## BeNi3Al2 [Cmmm], (010) surface, 18.0 Å film
PBE results
E_vac − E_F: 4.63 eV

## CuAl3 intermetallic [P4/mmm, #123], (110) facet, slab thickness = 7.9 Å
PBEsol results
E_vac − E_F: 4.47 eV

## (001)-oriented B1 HfC surface, slab thickness = 11.6 Å
PBE results
E_vac − E_F: 4.12 eV
experiment: HfC (Fm-3m): work function = 4 eV

## titanium niobium oxide (TiNbO4), (010) slab, thickness ≈ 10 Å, indexed as {110} in the underlying tetragonal cell, S substituted for the outermost O
r2SCAN results
E_vac − E_F: 5.19 eV